[WC] ordered YSc₀.₅In₀.₅N₂ [Cmmm, #65], +2.4% (001) biaxial strain: calculated smallest direct gap = 0.628 eV
[r2SCAN meta-GGA] Ni₅Li [P4/mmm, #123]: formation energy = 0.05 eV/atom
[optB88-vdW] Si₄GeC₃ [P4̄3m, #215], +0.8% (001) biaxial strain: lowest optical phonon at the zone centre (negative if imaginary) = 217.2 cm⁻¹
[r2SCAN meta-GGA] LaPtNiAl [R3m, #160]: density of states within about 0.2 eV of the Fermi level = 0.585 states/eV per atom, mean Fermi velocity = 4.766 10⁵ m/s, Drude plasma energy (mean over directions) = 4.949 eV, Drude plasma energy (in the basal plane) = 5.398 eV, Drude plasma energy (along c) = 3.899 eV, resistivity times mean free path, ρλ (mean over directions) = 11.99 10⁻¹⁶ Ω m²
[HSE06 hybrid DFT] BeCd2ZnS4 [R3m], -2.4% uniaxial strain along [11-20]: calculated band gap = 2.49 eV
[DFT-LDA] SiC₂N₄ [Pn3̄m, #224], under 4 GPa: calculated smallest direct gap = 4.251 eV
[HSE06 hybrid DFT] AgCd₂AlTe₄ [I4̄2m, #121], under 1.5 GPa: calculated band gap = 1.89 eV
[HSE06 hybrid DFT] MgBiO₃ [R3̄, #148]: calculated smallest direct gap = 2.143 eV